compound; space group; system; method; remark; result; experiment
MoS3; #173; -; r2SCAN; -; volume 21.2 A^3/atom; -
SrPbMg2O2S2; P3m1; -; rVV10; -; formation energy per atom -1.95 eV/atom; -
RbK2TlCl4; #10; -; WC; -; formation energy per atom -1.73 eV/atom; -
AuPd; #141; keeping the AuCu lattice; r2SCAN; without LO-TO splitting; maximum zone-center phonon frequency (no LO-TO splitting) 224 cm^-1; -
OsSi4P4; P1; +1.5% uniaxial strain along [010]; r2SCAN; -; "energy difference ΔE with respect to the unstrained lattice 2.681 meV/atom; uniaxial normal stress (compression negative) 3.387 GPa"; -
WSnSSe3; #31; -; rVV10; without LO-TO splitting; maximum zone-center phonon frequency (no LO-TO splitting) 327 cm^-1; -
ZnGaAsO; Pca21; -; r²SCAN+rVV10; -; volume 16.4 A^3/atom; -
CaIrMnSi2; #119; -; HSE06; -; formation energy per atom -0.66 eV/atom; -
AlVO4; F-43m; -; r2SCAN; without LO-TO splitting; maximum zone-center phonon frequency (no LO-TO splitting) 1055 cm^-1; -
Zn4S2SeTe; #160; -; LDA; -; formation energy per atom -0.69 eV/atom; -
ordered MgS0.4Te0.6; #119; -; r²SCAN+D4; -; volume 28.5 A^3/atom; -
SnPtO4; #65; -; PBEsol; -; lowest ω_opt(Γ) (< 0 if imaginary) -91.01 cm^-1; -
LaAlO3; #148; -; r2SCAN; -; "density 5.696 g/cm3; average nearest-neighbor distance 1.998 Å; lattice parameter along the a axis 5.300 Å; lattice parameter c 15.38 Å; average Al-site bond length (6 nearest neighbors) 1.952 Å"; LaAlO3 (pseudocubic perovskite, R-3c): density 6.51 g/cm³ (single crystal, 298 K)
LiInGeF6; #149; -; PET-MAD-S 1.6 (machine-learned potential); without LO-TO splitting; maximum zone-center phonon frequency (no LO-TO splitting) 584 cm^-1; -
Rh2PdZn3; #123; -; r2SCAN; -; "lattice parameter along the a axis 3.002 Å; lattice parameter c 8.976 Å; density 10.44 g/cm3; average nearest-neighbor distance 2.582 Å"; -
Mg4STe3; Pmn21; -; PBEsol; -; average electron effective mass 0.19 m_e; -
SnC; #136; -; SCAN; -; theoretical minimum direct energy gap 1.149 eV; -
In2GaAsBi2; #119; keeping the In2GaAsSb2 lattice; PET-MAD-S 1.6 (machine-learned potential); -; lowest ω_opt(Γ) (< 0 if imaginary) 32.32 cm^-1; -
CoPt3Si8; #65; -; PBEsol; -; bulk modulus B0 174 GPa; -
SrCaBeP2; #36; -; PET-MAD-S 1.6 (machine-learned potential); -; "lowest ω_opt(Γ) (< 0 if imaginary) 93.13 cm^-1; lattice thermal conductivity at 300 K, averaged over x, y and z 1.699 W/(m K); lattice thermal conductivity (κxx + κyy + κzz)/3 at 300 K with one isotope per element 1.703 W/(m K)"; -
Ba2IrNiO6; #225; (001) plane strained biaxially by +1%; r²SCAN+rVV10; -; net spin moment 0.50 μB per atom; -
LaYTl2S4; P2/m; -; PET-MAD-S 1.6 (machine-learned potential); -; volume 27.8 A^3/atom; -
Ag3SbO4; P-43n; -2% uniaxial strain along [110]; PBEsol; -; volume 14.9 A^3/atom; -
Ti2CoAl3; #166; 2 GPa; HSE06; -; electronic DOS in a window of about ±0.2 eV centered on the Fermi energy 0.518 states/eV per atom; -